r2SCAN on r2SCAN+rVV10 geometries run on Y2Si2O7 in the amorphous state, reaction Si-O + H2O → Si-OH + H-O of one molecule with one Si-O bond, at one 1.57 Å bond chosen for a low-energy saddle point, where the Si under attack has 4 O neighbours and the leaving O has 1 Si and 1 Y, its other bond lying at 139° to this one (remark: not checked against measurements; a learned potential made the glass; other bonds change too; the search is unsure in glasses with a metal; includes a lasting rearrangement of the glass) finished: E(pre-reaction complex) − E(empty glass) − E(free molecule) = -0.87 eV
rev-vdW-DF2 on r2SCAN+rVV10 geometries run on amorphous Si4O5N2, reaction Si-O + HF → Si-F + H-O of one molecule with one Si-O bond, at one 1.62 Å bond picked as typical, with the attacked Si bonded to 4 O, and the leaving O to 2 Si at an angle of 131° to the bond (remark: not checked against measurements; a learned potential made the glass) finished: E(pre-reaction complex) − E(empty glass) − E(free molecule) = -0.45 eV